formula & symmetry & system & method & remark & result \\
\hline
the aqueous cleavage of the Si-N bond of Si(CH3)2(NH2)-NHSiH3 (a cluster model of SiCN) by HF2⁻ & - & 3 further explicit waters, etchant at 1 mol/L, associative path & ωB97M-V/C-PCM//B3LYP-D4 & this method missed its lab check; the change with temperature is unreliable; probably overstates the barrier, as another protonated group would leave first; ωB97M-V's Si-N barriers are far below those from measured etch rates & lg(k/s⁻¹) per bond from Eyring theory at 80 °C and c(etchant) = 1 mol/L -0.2 \\
rutile SnO$_{2}$ & - & point defect Ag$_\text{Sn}$, in its lowest form at each charge & hybrid DFT (HSE06) & the supercell may bias an open shell's anisotropy; not checked against measurements & P$_{min}$ (q = 0), lowest principal value of the elastic dipole tensor P$_{ij}$ (P > 0 for expansion) -4.3 eV; middle principal value of the elastic dipole tensor P$_{ij}$ at q = 0 (positive = expands the crystal) -2.1 eV; largest eigenvalue of the defect force-dipole tensor at charge 0 (positive when the defect expands the lattice) 4.0 eV \\
a-HfO$_{2}$ (6.7 OH/nm²) & - & reaction EtI → I* + C2H5* (EtI = iodoethane), 1.19 nm² cell & ωB97M-V//r²SCAN+rVV10 & not checked against measurements; one patch of a glass that a learned potential made & reaction energy before product desorption, relative to the separated reactants -1.46 eV \\
3C-SiC & F$\bar{4}$3m & point defect Mg$_\text{i}$ & HSE06 + a hydrogenic model with r²SCAN's band mass & a lower state may be missing; this method missed its lab check & transition level ε(+1/+2) measured from the VBM 2.06 eV; transition level ε(+1/+2) measured down from the CBM 0.17 eV; transition level ε(0/+1) measured from the VBM 2.19 eV; transition level ε(0/+1) measured down from the CBM 0.04 eV \\
ligand-exchange equilibrium [VO$_{2}$(OH)$_{2}$]⁻ + HF ⇌ [VO$_{2}$F(OH)]⁻ + H$_{2}$O in water & - & - & ωB97M-V/SMD//B3LYP-D4 with no outer waters & not checked against measurements, and ωB97M-V/SMD's mean absolute error on binding constants is 8.1 log units & log10 equilibrium constant (25 °C) 8.0; standard Gibbs free energy of reaction at 25 °C -45.7 kJ mol⁻¹ \\
diamond cubic Si & Fd-3m & interstitial Hf, net spin 3 μB at charge +1 and 2 μB at charge 0 & DD-r²SCAN & the spin is unsure; from an extrapolated curve; such barriers missed their lab check, and real ones can be far lower & classical barrier to electron trapping by the defect in charge state +1, from configuration-coordinate curves 0.30 eV \\
gas-phase dissociative electron attachment e⁻ + Sn(OH)(acac) → Sn(acac)⁻ + OH & - & acac: acetylacetonato & PBE0-D3(BJ)//ωB97X-D3(BJ) & not checked against measurements; a ground state's spin is unsure & thermodynamic energy threshold E$_{thr}$ at 0 K 3.38 eV \\
substitutional Ir on one Si site 1.5 Å below the Si-terminated CoSi$_{2}$(111) surface & - & - & rev-vdW-DF2 & - & height of the iridium atom over the uppermost atoms of the pristine surface -1.38 angstrom; Ir displacement from the ideal lattice site 0.08 angstrom; nearest-neighbor Ir–Co distance 2.34 angstrom; nearest-neighbor Ir–Si distance 2.60 angstrom; net Bader charge of Ir -0.62 e; maximal displacement magnitude among host atoms 0.05 angstrom \\
cubic diamond (C) & - & v$_\text{C}$–H$_\text{i}$ pair, charge -2, spin 1/2, about Cs symmetry, nucleus: C with 1 H at 1.10 Å and 3 C at 1.51 to 1.52 Å, 2.71 Å from the atom with the most spin & PBEsol on HSE06 geometries & - & isotropic ¹³C hyperfine coupling constant -5.31 MHz; b(¹³C) (where A∥ = a + 2b) -0.59 MHz; spin density integrated over the atom's Voronoi cell 0.001 electrons \\
amorphous indium gallium zinc oxide with an atomic ratio of In:Ga:Zn = 1:1:4 & - & Zn atom (bonded to 4 O at 1.96 to 2.07 Å), defect-free, quenched sample 3 & LAK on r²SCAN geometries & such values missed their lab check; a learned potential made the glass & C_Q(⁶⁷Zn) 13.7 MHz \\
phosphorus–zirconium neutral-atom pair in isolation & - & lowest electronic state found, relative to the separate atoms & scalar-relativistic PBE0 & not checked against measurements & pair potential V(r) at r = 1.8 Å -1.055 eV; pair potential V(r) at r = 2 Å -3.464 eV \\
(10$\bar{1}$4) surface of MgCl$_{2}$ & - & reaction Mg* + 2 Cl* + H2(g) → Mg vacancy + MgHCl(g) + HCl(g) at a top Mg atom (originally bonded to 5 Cl), 1.56 nm² cell & ωB97M-V//r²SCAN+rVV10 & r2SCAN+rVV10 missed its lab check on which materials etch & overall ΔE per removed atom 5.16 eV \\
amorphous form of InGaZnO$_{4}$ & - & H atom (of a hydroxyl; nearest O at 0.969 and 2.27 Å; its O has Ga at 1.94 Å (which has 5 O), Zn at 2.25 Å (5 O), In at 2.39 Å (5 O)) at an O vacancy holding two H (charge +2; as one H on metal and a hydroxyl; the missing O was bonded to 3 In and 1 Zn; nearest metals In at 2.0 Å, In at 2.3 Å, In at 2.4 Å, Zn at 2.4 Å and Zn at 3.0 Å) & HSE06 on r²SCAN geometries & such values missed their lab check, which had only other elements; a learned potential made the glass & quadrupolar coupling C_Q(²H) 0.292 MHz; quadrupolar asymmetry parameter η$_{Q}$ 0.03 \\
Cu & Fm$\bar{3}$m & Sc on Cu's site at the top of the slip by 1/6[11-2] on (111) & RPBE on r²SCAN geometries & not checked against measurements & segregation energy at the site closest to the fault plane (negative = bound) -0.102 eV \\
gas-phase Pt(CH$_{2}$CHCH$_{2}$)$_{2}$ + Si$_{2}$H$_{6}$ silylation product complex before separation into Pt(CH$_{2}$CHCH$_{2}$)(SiH$_{3}$) and SiH$_{3}$CH$_{2}$CHCH$_{2}$ & - & singlet & ωB97X-D3(BJ) & - & Pt-C internuclear distance for the bond broken in going from reactants to products 2.14 angstrom; Mayer bond order for the platinum–carbon bond that undergoes cleavage in the reaction 1.17; scissile Si–Si bond distance 4.45 angstrom; bond order (Mayer) of the cleaving Si–Si bond 0.00; distance between the Pt and Si atoms that become bonded in the reaction 2.35 angstrom; Mayer bond order of the Pt–Si bond formed in the reaction 0.90 \\
beta-Si$_{3}$N$_{4}$ & P6$_{3}$/m & point defect Sb$_\text{Si}$, net spin 1 μB at charge 0 and 0 μB at charge -1, in a metastable form at charge 0 & hybrid DFT (HSE06) & it has rearranged away from the named sites; one charge is never the lowest (negative U); such values missed their lab check & 0 K emission peak width (FWHM) for capture of a CBM electron by the 0 charge state 0.67 eV; luminescence band width at 0 K for capture of a hole by the defect with charge -1 0.62 eV \\
electron-impact ion-pair formation from gas-phase GeOBr giving GeBr⁺ and O⁻ & - & - & B2GP-PLYP-D3(BJ)//ωB97X-D3(BJ) & not checked against measurements & thermodynamic energy threshold E$_{thr}$ at 0 K 9.81 eV \\
elementary step BHCl$_{2}$* + * → BCl$_{2}$* + H* on Rh(211) & - & - & r²SCAN+rVV10//rev-vdW-DF2 & the same calculation in rev-vdW-DF2 missed its lab check; the slab's lower magnetic state isn't used & intrinsic activation energy of the surface step, from the adsorbed reactant 0.13 eV; energy of the activated complex relative to the reactant in the gas phase -2.30 eV \\
Sc$_{3}$Ni$_{4}$Si$_{4}$ & Immm & r2SCAN structure, axes a < b < c & r²SCAN + Boltzmann transport with a constant mean free path & this method missed its lab check; a component's sign depends on the scattering that is assumed; the bands' parts of the mean Hall coefficient nearly cancel, so unequal scattering could change even its sign & low-field ordinary Hall constant at 295 K for a field applied along the a direction (positive if hole-like) 5.49 ×10⁻¹⁰ m³/C; ordinary Hall effect (OHE) coefficient in a weak b-axis magnetic field at 295 K (negative for electrons) 4.04 ×10⁻¹⁰ m³/C; ordinary Hall resistivity per unit field ρ$_{H}$/B at 295 K for weak B along c (negative for electron-like conduction) -2.00 ×10⁻¹⁰ m³/C; ordinary Hall effect (OHE) coefficient averaged over orientations at 295 K (weak field, negative for electrons) 2.51 ×10⁻¹⁰ m³/C \\
amorphous indium gallium zinc oxide with an atomic ratio of In:Ga:Zn = 2:3:1 & - & In atom (neighbours O at 2.06, 2.10, 2.16, 2.24, 2.27 and 2.36 Å; nearest metal Ga at 3.15 Å; 5.46 Å from the defect) at an O vacancy (charge +1; the missing O was bonded to 1 In and 2 Ga; nearest metals Ga at 1.7 Å, In at 2.1 Å, Ga at 2.3 Å, Ga at 3.2 Å and Ga at 3.7 Å) & HSE06 on r²SCAN geometries & not checked against measurements; a learned potential made the glass; this method's Ga and In couplings were 30 to 70% too small in two measured radicals; the isotropic part lacks core polarization; this form is never the stable one in HSE06 & isotropic hyperfine interaction with the indium-115 nucleus 48.6 MHz; smallest-magnitude eigenvalue of the In-115 hyperfine matrix 46.3 MHz; second-strongest principal hyperfine coupling to the indium-115 nucleus 46.5 MHz; largest-magnitude principal value of the ¹¹⁵In hyperfine tensor 52.9 MHz \\
amorphous HfO2 on amorphous InGa3Zn2O8 & - & O atom (bonded to 1 Ga at 1.84 Å, 2 Zn at 2.00 to 2.05 Å and 1 In at 2.16 Å; 3.6 Å into the amorphous InGa3Zn2O8 from the interface) in a stack & PBEsol ΔSCF on HSE06 geometries & atoms' shifts narrowly missed their lab check; one small model of the interface & core-level shift (CLS) of O 1s from its mean binding energy at interior sites of the amorphous InGa$_{3}$Zn$_{2}$O$_{8}$ -0.32 eV; O 1s BE shift due to initial-state effects, relative to the average BE inside the a-InGa$_{3}$Zn$_{2}$O$_{8}$ layer -0.33 eV; core-hole screening contribution to the O 1s shift with respect to the average line in the interior of the amorphous InGa$_{3}$Zn$_{2}$O$_{8}$ 0.01 eV \\
gas-phase reaction Ge(CH2SiMe3)Cl3 → GeCl3 + CH2SiMe3 & - & - & ωB97M-V//PBE0-D3(BJ) & - & bond dissociation enthalpy (BDE) at 298 K 333.5 kJ mol⁻¹; G(products) − G(reactants) at 298 K and 1 bar 273 kJ mol⁻¹; G(products) − G(reactants) at 500 K and 1 bar 230 kJ mol⁻¹; G(products) − G(reactants) at 700 K and 1 bar 187 kJ mol⁻¹ \\
trigonal Te & P3$_{1}$21 & point defect P$_\text{i}$, with the pure elements as reservoirs & rev-vdW-DF2 with HSE06 band edges & an unsure finite-size correction; a lower state may be missing; not checked against measurements & energy of defect formation with the Fermi level at the gap centre 1.80 eV; stable charge state q at midgap E$_{F}$ 1 e \\
polar orthorhombic ZrO$_{2}$ (No. 29) with La on 6.25% of cation sites, filling adjacent cation planes perpendicular to the b axis one after another, and compensating vacancies on 1.56% of O sites & - & stress-free, Zr30La2O63 cell, single domain, axis 1 the long one and 3 along the polarization as counted from fluorite & DFT (PBEsol) & not checked against measurements & d33 -3.0 pm/V; d31 -3.2 pm/V; d32 -2.4 pm/V; d15 -5.0 pm/V; d24 9.7 pm/V; film piezoelectric modulus d33,f under substrate clamping, along c -4.88 pm/V \\